{"formula": "Cs6SI2Cl2", "sg": "C2/m, no. 12", "xc": "r2SCAN+SOC", "valence-band spin splitting [meV]": 0.00, "α (VB spin splitting) [eV Å]": 0.00, "conduction band spin-splitting energy [meV]": 0.00, "conduction band spin splitting parameter α_c [eV Å]": 0.00}
{"formula": "HfZrSeS5", "sg": "Pm, no. 6", "xc": "r2SCAN+rVV10", "elastic stiffness constant C11 [GPa]": 112, "elastic stiffness constant C12 [GPa]": 24.7, "elastic stiffness constant C13 [GPa]": 13.3, "elastic stiffness constant C22 [GPa]": 157, "elastic stiffness constant C23 [GPa]": 16.3, "elastic stiffness constant C33 [GPa]": 49.3}
{"formula": "YBi2MnO6", "sg": "P1, no. 1", "xc": "r2SCAN+SOC", "MCA constant [MJ/m³]": 0.85, "E_MCA [meV per magnetic atom]": 0.77, "magnetocrystalline anisotropy field μ₀H_A [T]": 6.6, "magnetic hardness parameter κ": 3.21, "theoretical maximum energy product [kJ/m³]": 20, "net spin magnetization [T]": 0.32}
{"formula": "Mg5AgGa2", "sg": "Pbam, no. 55", "xc": "DFT (r2SCAN)", "ρλ product along the least favorable axis [×10⁻¹⁶ Ω m²]": 15.5}
{"formula": "Sr3US7", "sg": "Imm2, no. 44", "xc": "r2SCAN+rVV10 shifted to the HSE06 gap", "n(0)": 2.23, "ion-clamped dielectric constant": 4.99, "589 nm refractive index": 2.34, "optical birefringence (λ → ∞)": 0.103, "birefringence at 589 nm": 0.138, "direct absorption onset at α = 1 μm⁻¹ [eV]": 2.57}
{"formula": "ordered In1.5Ga0.5O3", "sg": "Ia-3, no. 206", "xc": "DFT (r2SCAN)", "modulus of rigidity (G) [GPa]": 71.9, "Young's modulus (Y) [GPa]": 190, "Poisson ratio": 0.32, "D_calc [g/cm3]": 6.91, "hydrostatic bulk modulus [GPa]": 177, "A^U": 0.00}
{"formula": "NaCaBeCl5", "sg": "C2/c, no. 15", "xc": "r2SCAN+rVV10", "hole effective mass along the a axis [m0]": 1.9, "m_h* (∥ b) [m0]": 4.6, "out-of-plane hole effective mass (⊥ ab) [m0]": 13}
{"formula": "MnCoRuAl", "sg": "F-43m", "xc": "DFT (r2SCAN)", "mean Mn Bader volume [Å3]": 10.3, "mean Co Bader volume [Å3]": 13.9, "mean Ru Bader volume [Å3]": 20.6, "mean Al Bader volume [Å3]": 5.6}
{"formula": "Y3ScGe2C", "sg": "Immm, no. 71", "xc": "DFT (r2SCAN)", "first-neighbor distance r(Sc–C) [Å]": 2.22, "first-neighbor distance r(Y–C) [Å]": 2.32, "first-neighbor distance r(Y–Ge) [Å]": 2.98}
{"formula": "ordered Rb0.75Na0.25Pb", "sg": "Cmcm, no. 63", "xc": "DFT (r2SCAN)", "hole effective mass along the a axis [m0]": 0.089, "m_h* (∥ c) [m0]": 1.5}
{"formula": "ordered Mg0.5Zn2.5Ti2", "sg": "P4/mmm, no. 123", "xc": "DFT (r2SCAN)", "ρλ product along the least favorable axis [×10⁻¹⁶ Ω m²]": 45.9}
{"formula": "TlY(SeO4)2", "sg": "C2/m", "xc": "DFT (r2SCAN)", "m_e*[010] [m0]": 0.60, "m_e* (13° from [10−1]) [m0]": 0.91, "m_e* (17° from [101]) [m0]": 1.7}
{"formula": "Sc2CrAl3", "sg": "P63/mmc, no. 194", "xc": "DFT (r2SCAN)", "μ_Sc [μB]": -0.09, "μ_Cr [μB]": 3.15}
{"formula": "BaSr2In6", "sg": "P6/mmm, no. 191", "xc": "DFT (r2SCAN)", "interband imaginary permittivity ε″ at 0.5 eV": 18, "interband imaginary permittivity ε″ at 0.75 eV": 20, "interband imaginary permittivity ε″ at 1 eV": 11, "interband imaginary permittivity ε″ at 1.25 eV": 10, "interband imaginary permittivity ε″ at 1.5 eV": 24, "interband imaginary permittivity ε″ at 2 eV": 13}
{"formula": "NH4SbCl6", "sg": "C2/c", "xc": "r2SCAN+rVV10", "average net Bader charge per N atom [e]": -1.13, "average net Bader charge per H atom [e]": 0.49, "average net Bader charge per Sb atom [e]": 2.36, "average net Bader charge per Cl atom [e]": -0.53}
{"formula": "La3PTe2", "sg": "P-3m1", "xc": "r2SCAN+rVV10", "5d-projected electron count per La site in the occupied bands": 2.1, "4f-projected electron count per La site in the occupied bands": 0.2, "band center ε_4f − E_F of occupied La states [eV]": -2.21, "3p-projected electron count per P site in the occupied bands": 3.8, "band center ε_3p − E_F of occupied P states [eV]": -2.65, "5s-projected electron count per Te site in the occupied bands": 1.6}